[r2SCAN+rVV10] bare Cu(111), S atom (bonded to 2 C, and to 2 Cu of the surface) of intact adsorbed Et2S, coverage 1.14 per nm²: bond length S-C = 1.83 Å, bond length S-Cu (to the surface) = 2.29 Å, height above the adsorbate-free surface's top heavy atom = 2.0 Å
[rev-vdW-DF2] the reaction Ti(N(CH3)2)3(Cp)* → Ti(N(CH3)2)2(Cp)* + N(CH3)2* on Si-terminated C54-TiSi2(111) precovered with 8.8 Cl per nm², 1.82 nm² cell (remark: this method missed its lab check on clean surfaces' barriers; the surface itself rearranges; the layer rearranges into a lower form than its reference; an adsorbed state may be short-lived; counts from the reactant's rearranged layer; the top may be too high, as its layer is in a higher form than the reactant's; may include a further rebuilding of the surface): activation barrier from the adsorbed reactant = 0.92 eV
[RPBE] Sb diffusion along the Σ5 (310)[001] symmetric tilt grain boundary in fcc Rh (remark: the same calculation in r2SCAN missed its lab check; may depend on the cell's width): migration barrier of the Sb interstitial or interstitialcy (along [001]) = 0.46 eV
[r²SCAN] fluorinated monoclinic HfO2(001), with 7.6 bridging F per nm², then modified (added HF: 0.9 per nm²), recoil ejection of HfF from the surface, collective outward-normal kick to HfF, 4 Hf-O and 2 Hf-F surface bonds, Hf 1.74 Å below the highest atom, 1.06 nm² cell, 0 K (remark: on a coarse k-mesh that may miss the band edges): calculated band gap of the slab (before the kick) = 4.79 eV
[r2SCAN+rVV10//rev-vdW-DF2] SiH3N(CH3)2 on the Si-terminated (10-12) surface of NbSi2 precovered with 9.1 Cl/nm², slab cell with a surface area of 1.53 nm² (remark: the layer has a lower arrangement that the search missed; the search may have missed a lower arrangement of the layer; may include a further rebuilding of the surface; a rough estimate, and no saddle; the path's top lies elsewhere): energy to press the molecule through the layer, relative to the gas = 0.38 eV
[r2SCAN+rVV10 on rescaled r2SCAN geometries] MoSi2 [I4/mmm], interstitial F, most stable site, F taken from HF with release of H2 (remark: not checked against measurements): solution energy (without zero-point energy) = 5.14 eV, solution energy (with zero-point energy from r2SCAN) = 5.10 eV
[r2SCAN on HSE06 geometries] germanium, carbon in an interstitial position (C_i), at the measured lattice, charge +1, spin 1/2, about C2v symmetry, nucleus: Ge with 4 Ge at 2.44 to 2.45 Å, 7.31 Å from the atom with the most spin, mean of 4 alike: net spin on the atom (in its Voronoi cell) = 0.005 electrons
[r2SCAN+rVV10] otherwise bare AlAs(110), reaction Al(CH3)2* → AlCH3* + CH3* (decomposition of an adsorbed fragment; the group's CH3 moves to a surface Al atom that is bonded to its site, and its Al atom bonds to a surface As atom that is two bonds from its site) at two bonded surface atoms (Al-CH3 and As-Al(CH3)2), in-plane supercell area 1.36 nm² (remark: not checked against measurements; the surface rearranged as it relaxed): reaction energy = -0.07 eV, reaction energy (to the product, at the best site found) = -0.15 eV
[r²SCAN] titanium carbide [Fm-3m, no. 225], cleavage along the (311) plane, fracture surfaces ending in C and Ti layers respectively, originally 0.65 Å apart (remark: r2SCAN probably overstates the clean faces' magnetism): traction (at a rigid opening of 3.6 Å) = 2.01 GPa
[rev-vdW-DF2] Ru(0001), with a quarter layer of O in hcp hollows (2×2), band of the antisymmetric C-H stretch of CH3 bonded to Ru (2 modes per cell) at the reacting site after the step Pt(MeCp)Me3 → Pt(MeCp)Me2* + Me*, 1.0 nm² per periodic cell (remark: not checked against measurements; the product may have lower forms): infrared intensity (per cell, field normal to the surface) = 0.0 km/mol
[harmonic transition-state theory on r2SCAN+rVV10//rev-vdW-DF2] the reaction cyclo[CCHCH(O)CHCH]* → CHCCHCHCHO* on Pt(111) (remark: the same calculation in rev-vdW-DF2 missed its lab check on barriers): log10 of the forward rate constant in s⁻¹ (200 °C) = 4.8, log10 of the forward rate constant in s⁻¹ (300 °C) = 6.4, log10 of the forward rate constant in s⁻¹ (400 °C) = 7.6, log10 of the backward rate constant in s⁻¹ (300 °C) = -0.1
[ωB97X-D3(BJ)] the gas-phase ligand exchange Rh(hfac)(CO)2 + SiH(CH3)3 → RhH(CO)2 + Si(CH3)3(OC(CF3)(CHC(CF3)(O))), hfac: hexafluoroacetylacetonate: Rh-O distance (reacting bond in the first reactant) = 2.05 Å, Rh-O Mayer bond order (reacting bond in the first reactant) = 0.74, Hirshfeld charge on the Rh in the first reactant = 0.25 e, Si-H distance (reacting bond in the second reactant) = 1.49 Å, Si-H Mayer bond order (reacting bond in the second reactant) = 0.94, Hirshfeld charge on the Si in the second reactant = 0.36 e
[BEEF-vdW on rev-vdW-DF2 geometries] unmodified iridium (111), ordered monolayer of the carboxylic acid C7HF5O2 (R-COOH → RCOO* + ½ H2, R = pentafluorophenyl), grafting density 3.14 molecules/nm², 2 per simulation cell (remark: not checked against measurements; a thicker slab probably binds a little more strongly): reaction energy per molecule (from the uncoated surface and the gas, negative if favourable) = -0.75 eV
[B3LYP-D4/C-PCM] intermediate of the Si(OSiH3)2F-OSiH3 + F⁻ reaction (Si–O cleavage, aqueous, SiO2 cluster model), 3 further explicit waters, etchant at 1 mol/L, associative path; at this point: adduct: Si-O distance (bond to the leaving group) = 1.675 Å
[ωB97M-V/SMD//B3LYP-D4 with 12 explicit outer waters] aqueous redox pair [Cu(C6H5N3)2(H2O)4]²⁺ / [Cu(C6H5N3)2(H2O)2]⁺ + 2 H2O, ligand, in any protonation state: benzotriazole (remark: the method's mean absolute error on like measurements is 0.19 V): standard reduction potential vs SHE = 0.27 V
[r2SCAN+rVV10] freestanding AlN thin film with (0001) orientation and 7 cation layers derived from the wurtzite structure (P63mc), 2×2 periodicity with 3 × (OH⁻ on the positive-polarization face + H⁺ on the negative-polarization face), Y_Al doping of 1 per 33 Å² cell in the outermost cation layer at the positive-polarization face (remark: not checked against measurements; includes a lasting rearrangement of the host): solution energy (taking up rock-salt YN and giving off wurtzite AlN) = -1.108 eV per Y
[a collision-limit estimate on CCSD(T)//PBE0-D3(BJ)] gas-phase reaction InMe2(SiH3) → InMe(SiH3) + Me (remark: not checked against measurements): log10 of an upper bound on the high-pressure rate constant in s⁻¹ (200 °C) = -10.8, log10 of an upper bound on the high-pressure rate constant in s⁻¹ (300 °C) = -5.8, log10 of an upper bound on the high-pressure rate constant in s⁻¹ (400 °C) = -2.2
[rev-vdW-DF2] SiH2Cl2 adsorbed on Si-terminated CoSi2(111) precovered with 1.8 PF3 per nm², 1.12 nm² cell: Cl-Si bond length within the adsorbate = 2.06 Å, longest Si-H bond length within the adsorbate = 1.49 Å
[PBE0-D3(BJ)//ωB97X-D3(BJ)] gas-phase silyl group transfer between TaBr5 and Si2Cl6 producing Ta(SiCl3)Br4 and SiBrCl3 (remark: not checked against measurements; an atom bridges the metal and another atom in the product): reaction enthalpy at 298 K = 32.7 kJ/mol
[r2SCAN with semicore states] amorphous ternary oxide containing gallium and zinc in a mole ratio of 5 to 1, Ga atom (bonded to 4 O at 1.82 to 1.90 Å), pristine structure from quench run 6 (remark: such values missed their lab check; a learned potential made the glass): quadrupole coupling C_Q of ⁷¹Ga = -15.1 MHz
[r²SCAN] zinc-blende ZnS [F-43m], Bi on Zn's site: distance from the Bi atom to its nearest neighbour, S (charge 0) = 2.62 Å, displacement of the Bi atom from the lattice site (charge 0) = 0.72 Å, distance from the Bi atom to its nearest neighbour, S (charge -1) = 2.66 Å, displacement of the Bi atom from the lattice site (charge -1) = 0.92 Å
[r²SCAN] amorphous In-Ga-Zn oxide (In:Ga:Zn = 2:1:2), In atom (bonded to 6 O; 3.02 Å from the defect) at interstitial H (charge -1; as H on metal; nearest metals Ga at 1.7 Å, In at 1.8 Å, Zn at 3.0 Å, In at 3.0 Å and Zn at 3.1 Å) (remark: not checked against measurements; a learned potential made the glass; usually not the lowest form at this charge; includes a lasting rearrangement of the glass; without the cell's charged background, about 0.2 eV higher per unit of positive charge; with the core hole its sign may differ): initial-state In 1s binding-energy shift (relative to its element's mean in the defect-free film) = -0.05 eV, initial-state In 1s binding-energy shift (relative to the same atom without the defect) = -0.04 eV
[TASK] Si on Hf's site near the interface of monoclinic HfO2(001) on amorphous SiO2, 5.8 Å into monoclinic HfO2 from interface 1, site bonded to 7 O (remark: one site in one model; a metastable level in HSE06; its depth differs with its charge; the same calculation in HSE06 missed its lab check): transition level above valence band of monoclinic HfO2 (+1/0) = 0.25 eV
[r2SCAN+rVV10] antipolar orthorhombic (Pbca) ZrO2 with uncompensated vacancies on 1.56% of the O sites, clamped to the polar phase's (001) plane at +2% biaxial strain, in its own lowest orientation, Zr32O63 cell (remark: not checked against measurements): shortest edge of the pseudocubic cell = 4.948 Å, middle edge of the pseudocubic cell = 5.163 Å, longest edge of the pseudocubic cell = 5.375 Å
[HISS] rutile titanium dioxide [P42/mnm, no. 136], substitutional gold impurity at the titanium site (Au_Ti), spin moment 1 μB at q = 0, 0 μB at q = -1, metastable structure at q = 0 and -1 (remark: one charge is never the lowest (negative U); depends on the cell's size; a lower state was found; such values missed their lab check): relaxation energy (charge 0, from the geometry of charge -1) = 1.01 eV, Huang Rhys factor (charge 0, from the geometry of charge -1) = 16, effective phonon energy (charge 0, along the 0/-1 configuration coordinate) = 58 meV, relaxation energy (charge -1, from the geometry of charge 0) = 0.99 eV, Huang Rhys factor (charge -1, from the geometry of charge 0) = 15, effective phonon energy (charge -1, along the 0/-1 configuration coordinate) = 58 meV
[r²SCAN] disilicon dinitride oxide [Cmc21, no. 36], sinoite structure, axes c < b < a, shear on (001) along [010], other stresses relaxed (remark: this method missed its lab check): ideal shear strength (first peak of the true stress) = 24.7 GPa, ratio of the ideal strength to the shear modulus = 0.169
[ωB97X-D3(BJ)] the gas-phase oxygen transfer RhH(CO)3 + N2O → RhH(O)(CO)3 + N2: Hirshfeld charge on the Rh in the first reactant = 0.07 e, N-O distance (reacting bond in the second reactant) = 1.18 Å, N-O Mayer bond order (reacting bond in the second reactant) = 1.74, Hirshfeld charge on the N at the reaction site in the second reactant = 0.22 e
[PBE0-D3(BJ)//ωB97X-D3(BJ)] gas-phase ligand exchange Ru(CH2CHCH2)2(cod) + Si2H6 ⟶ RuH(CH2CHCH2)(cod) + CH2CHCH2SiH2SiH3, cod: 1,5-cyclooctadiene (remark: not checked against measurements): activation enthalpy at 298 K (from separated reactants, singlet path) = 97.0 kJ/mol
[r2SCAN on r2SCAN+rVV10 geometries] bare β-Ga2O3(010), surface Ga atom (bonded to 4 O; 1.8 Å below the adsorbate-free surface's top heavy atom) beside reacted Si2Cl6 (split into Cl4Si2 (on O) and 2 × Cl (on Ga)), coverage 0.73 per nm² (remark: the surface is metastable, as it has a lower form; other products may be lower): Bader charge of Ga (ground state) = 1.92 e, Bader charge of Ga (with the core hole, counting its charge) = 2.26 e
[ωB97X-D3(BJ)] transition state of the gas-phase insertion Pt(CH3)3Cp + SiHCl → Pt(SiHClCH3)(CH3)2Cp, singlet reaction channel: Pt-C distance (breaking bond) = 2.09 Å, Pt-C Mayer bond order (breaking bond) = 0.87, Pt-Si distance (forming bond) = 2.61 Å, Pt-Si Mayer bond order (forming bond) = 0.46, Si-C distance (forming bond) = 2.69 Å, Si-C Mayer bond order (forming bond) = 0.19
[HISS] interstitial H in amorphous In-Ga-Sn oxide (In:Ga:Sn = 1:1:1) (remark: a learned potential made the glass; not checked against measurements; some of its traps are shallow in r2SCAN, and may ionise in a larger cell): standard deviation over sites of the transition level (+1/-1) = 0.28 eV, standard deviation over sites of the transition level (+1/-1, after any downhill hop at each charge) = 0.28 eV
[BEEF-vdW on rev-vdW-DF2 geometries] clean GaN(10-10), ordered monolayer of the carboxylic acid C5H10O2 (R-COOH → RCOO* + H*, R = butyl, H* on a surface anion), grafting density 4.06 molecules/nm², 2 per simulation cell (remark: this kind of calculation missed its lab check; such changes were mostly too negative): change in work function on coating (the step in the vacuum level, with no band bending) = -0.81 eV